Formula; Space group; Theory; Average volume per atom [Å³/atom]
RaThHg₂Tl₂; P-6m2; GGA-PBEsol; 30.4
Ti2Nb2In; I4/mmm; r²SCAN; 18.3